First-principles data

PBEsol run on TiIrSi2 (P21/m), (001) surface, 18.1 Å film finished: vacuum work function = 4.93 eV
LDA run on AgTlSe (Pnma), (010) surface, 6.9 Å film (remark: doubtful: it includes the strain energy of another functional's geometry) finished: surface energy = 0.36 J/m2
MACE-MPA-0 (machine-learned potential) run on tetragonal BiP2SnSr2 (P4mm, #99), (1 1 0) slab, 9.4 Å thick finished: surface energy = 0.37 J/m2
LDA run on hexagonal TiO (titanium monoxide) (P-62m, #189), (10-10) slab, 7.1 Å thick finished: vacuum work function = 3.80 eV [experiment: TiO (phase not stated): work function = 4.7 eV (photoemission spectroscopy)]
PBEsol run on MgCdHgTe3 (Imm2), (010) surface, 9.2 Å film finished: valence band maximum below the vacuum level = 5.31 eV
r²SCAN run on tetragonal RhO2 (rhodium dioxide) (P42/mnm, #136), Al_{Rh}, substitution level 1/8 finished: electronic DOS in a window of about ±0.4 eV centered on the Fermi energy = 0.522 states/eV per atom
MACE-MPA-0 (machine-learned potential) run on monoclinic ordered PbS0.2Se0.4Te0.4 (Cm, #8), As_{Te} (site 1 of 2), substitution level 1/6 finished: substitution energy = 1.21 eV
PBE run on rhombohedral ordered In0.8Ga0.2P (R3m, #160), (11-20) slab, 8.2 Å thick finished: valence band maximum below the vacuum level = 5.28 eV
optB88-vdW run on triclinic ordered MgGe0.5Sn0.25Si0.25N2 (P1, #1) (remark: doubtful) finished: hole conductivity effective mass (directional harmonic mean) = 2.106 m₀
HSE06@PBE run on tetragonal AgIO4 (I-42m, #121), (1 1 0) slab, 7.4 Å thick finished: EA = 5.72 eV
r²SCAN run on ordered BiSbSe0.5TeS1.5, Si_{Sb} (3-fold site) in a sheet, 25% Si-doped finished: valence band maximum below the vacuum level = 5.26 eV
PBEsol+D3(BJ) run on monoclinic Ga5InN6 (Cm, #8), neutral In_{Ga} (site 5 of 5), 36-atom cell, μi = μi(pure element) (remark: doubtful: it includes the strain energy of another functional's geometry) finished: E_form = 1.48 eV
PBE run on δ′-NbN (P63/mmc), (10-10) surface, 5.1 Å film finished: electronic DOS in a window of about ±0.2 eV centered on the Fermi energy = 0.760 states/eV per atom
PBEsol run on hexagonal sodium bismuthide (P63/mmc, #194), (0001) slab, 14.4 Å thick finished: surface energy = 0.27 J/m2
PBE+D3 run on Ga8Se7S (P1), neutral Ga vacancy (site 1 of 8), 32-atom cell (remark: doubtful) finished: total magnetization of the cell = 0.289 Bohr magnetons, largest atomic spin magnetic moment = 0.032 Bohr magnetons
PBEsol run on orthorhombic Al2GaP3 (Imm2, #44), Si_{Ga}, -2% biaxial strain in the (100) plane (cubic {110}), 1 in 5 substituted finished: lattice constant a = 3.785 Å, length of lattice vector b = 3.904 Å, cell parameter along the c axis = 16.04 Å, average nearest-neighbor distance at the 4-coordinate dopant site = 2.266 Å, volume change per atom = -0.292 %
r²SCAN run on rhombohedral ordered In0.4Al0.6P0.8As0.2 (R3m, #160), Sn_{In} (next to 4 P), substitution level 1/8 finished: lattice constant a = 4.019 Å, cell parameter along the c axis = 49.19 Å, average nearest-neighbor distance at the 4-coordinate dopant site = 2.535 Å, volume change per atom = -0.054 %
r²SCAN run on ordered chalcopyrite zinc tin phosphide finished: volume per atom = 22.6 Å³/atom
PBEsol run on tetragonal MoNTi (I-4m2, #119) finished: volume per atom = 11.7 Å³/atom
PBE run on trigonal ordered Mg0.5Cd0.5Se (P3m1, #156), P_{Se} (next to 1 Cd and 3 Mg), 25% P-doped finished: lattice constant a = 4.234 Å, cell parameter along the c axis = 7.166 Å, average nearest-neighbor distance at the 4-coordinate dopant site = 2.586 Å, volume change per atom = -1.897 %
PBE run on Hf2S6Zr, neutral v_{S} (next to 2 Hf and 1 Zr) in a sheet, periodic cell with 27 atoms finished: out-of-plane distance between the outermost atoms = 3.049 Å, mean outward NN displacement Δr around the defect = 0.334 Å, largest displacement magnitude among host-lattice atoms = 0.341 Å
EAM (force field) run on orthorhombic FeMo2 (Fmmm, #69), (0 0 1) slab, 12.9 Å thick finished: surface energy = 2.41 J/m2
PBE run on Pt2NiCd (C2/m), (010) surface, 5.5 Å film finished: surface energy = 1.61 J/m2
r²SCAN run on triclinic C4CrTi4V (P-1, #2) finished: electronic DOS in a window of about ±0.4 eV centered on the Fermi energy = 0.517 states/eV per atom